Simulation summary

Sn2GeTe4 (P-1), neutral Vac_Te (5-fold site), 35-atom cell by r²SCAN+rVV10+SOC → DOS within ~0.4 eV of EF 0.374 states/eV per atom
Mn2AuN (R-3m), neutral Vac_Mn, 28-atom cell by DFT (r2SCAN) → mean outward relaxation of the nearest neighbours around the defect 0.156 angstrom, maximum host-atom displacement Δr_max 0.159 angstrom
YPdNiIn, (110)-oriented slab, about 9 Å thick, with Sn for the outermost In by hybrid DFT (HSE06) → calculated band gap 0.00 eV
(001)-oriented VPtB surface (Cmcm), 7.3 Å film by DFT (r2SCAN) → electron work function 4.55 eV
(100)-oriented Sr3AsSb surface (Pmmn), 4.7 Å film by DFT (LDA) (remark: doubtful: it includes the strain energy of another functional's geometry) → specific surface energy 0.81 J/m²
(11-20)-oriented Ni3Si4 surface (R-3m), 9.0 Å film by DFT (r2SCAN) → DOS within ~0.2 eV of EF 0.334 states/eV per atom
(100)-oriented V5Mo2 surface (C2/m), 9.0 Å film by DFT (r2SCAN) → mean distance to the closest neighbouring atom 2.489 angstrom, slab thickness between the outermost nuclei 7.822 angstrom, smallest interatomic separation 2.361 angstrom
fluorite-type PtSn2 (Fm-3m), (311) surface, 9.7 Å film by DFT-PBEsol → electron work function 4.52 eV
MgHgTe2 (Pmn21), Cd_Hg, 1 in 8 by DFT (r2SCAN) → lattice constant a 4.621 angstrom, b lattice parameter 9.188 angstrom, c-axis length 6.519 angstrom, average distance from the dopant site to its 4 nearest neighbors 2.838 angstrom, relative change in volume per atom -0.026 %
HfW2O8 (P-3m1), nanosheet, 1 layer by r²SCAN+D3(BJ) → electron affinity χ 4.96 eV
Ba2LaAu (P4mm) by WC → calculated band gap 0.00 eV
(100)-oriented Sc3NiC4 surface (Immm), 6.8 Å film by hybrid DFT (HSE06) → DOS within ~0.2 eV of EF 0.281 states/eV per atom
Ca4MgS5 (Immm) by SCAN (remark: doubtful: it includes the strain energy of another functional's geometry) → enthalpy of formation -2.28 eV atom⁻¹
(110)-oriented Nb2VAu surface (P4/mmm), 6.8 Å film by MGGAC → calculated band gap 0.00 eV
MgCd2SnO4 (Amm2), neutral Cd_Mg, 32-atom cell by MS1 (remark: doubtful: a label or description may not fit the structure that was computed) → calculated max. energy gap near EF 0.697 eV
Sr2SnO2S2 (C2/m), Se_S, 1 in 8 by DFT (LDA) (remark: doubtful: it includes the strain energy of another functional's geometry) → substitution energy E_sub 0.41 eV
Sr3SiO5 (I4/mcm), La_Sr (10-fold site), 1 in 12 by DFT (r2SCAN) → lattice constant a 6.854 angstrom, c-axis length 10.86 angstrom, average distance from the dopant site to its 10 nearest neighbors 2.785 angstrom, relative change in volume per atom -0.024 %
MgLa3Bi5 (P63/mcm), Ge_Bi (8-fold site), 1 in 20 by DFT (r2SCAN) → DOS within ~0.4 eV of EF 0.584 states/eV per atom
W2IrRh (I4/mmm), (100) surface, 9.7 Å film by r²SCAN+D3(BJ) → electron work function 4.65 eV
Sc3Ru2IrAl3 (P-62m) by r²SCAN+SOC → enthalpy of formation -0.75 eV atom⁻¹
RaSr2Cd6As6 (P-31m) by DFT-PBEsol → enthalpy of formation -0.59 eV atom⁻¹
Mn14FeCo (P4/mmm) by DFT-PBEsol (remark: doubtful) → DOS within ~0.4 eV of EF 1.276 states/eV per atom, spin polarisation of the electronic states near the Fermi level -6.10 %, largest on-site spin moment 1.417 μB
(10-10)-oriented Sc3Pt2 surface (P-3m1), 11.8 Å film by SCAN+rVV10 → electron work function 3.91 eV
(001)-oriented BaPdIn surface (C2/m), 22.8 Å film by DFT-PBEsol → electron work function 2.30 eV
(001)-oriented CsBeF3 surface (P212121), 6.5 Å film by hybrid DFT (HSE06) → calculated band gap 8.08 eV
Sc3InAl2N6 (P2/m), neutral Vac_N (next to 4 Al and 2 Sc), 24-atom cell, from the pure elements by PET-OMat-S (machine-learned potential) → E_form 3.30 eV
Sc2SeS (R3m), neutral Vac_Sc (site 2 of 2), 52-atom cell by SOGGA (remark: doubtful: the average over energy may be far from the value at the Fermi level itself, and can even change the other way) → DOS within ~0.4 eV of EF 0.352 states/eV per atom
(101)-oriented Nb4NiAs surface (P4/mcc), 5.8 Å film by DFT-PBEsol → electron work function 4.05 eV
NbW3Mo8 (Cmmm) by r²SCAN+SOC → enthalpy of formation -0.03 eV atom⁻¹
CoCuIn3 (P3m1) by DFT-PBEsol → DOS within ~0.4 eV of EF 0.431 states/eV per atom
Ba2OsInO6 (Fm-3m) by DFT (r2SCAN) (remark: not the ground state) → largest on-site spin moment 1.601 μB
Hf2TaSn2Se10 (C2/m) by r²SCAN+D3(BJ) → lattice constant a 14.06 angstrom, b lattice parameter 3.720 angstrom, c-axis length 14.66 angstrom, mass density 6.791 g/cm3, mean distance to the closest neighbouring atom 2.635 angstrom, lattice angle β of the conventional cell 93.53 deg